DFT results

3C-SiC (F-43m) with Be on 3.12% of the C sites (1.5×10²¹ cm⁻³), periodic array of neutral dopants, at the undoped r2SCAN lattice, site symmetry -42m, no spin-orbit coupling by r²SCAN (remark: not checked against measurements; another form is close in energy, and other methods may prefer it; the valence band edge is ill-defined) -> shift on doping of the lowest level into which the valence band edge splits (majority spin) -0.314 eV, spectral weight of the lowest level into which the valence band edge splits (majority spin) 61 %, shift on doping of the second-lowest level into which the valence band edge splits (majority spin) 0.743 eV, spectral weight of the second-lowest level into which the valence band edge splits (majority spin) 25 %, shift on doping of the third-lowest level into which the valence band edge splits (majority spin) 0.787 eV, spectral weight of the third-lowest level into which the valence band edge splits (majority spin) 12 %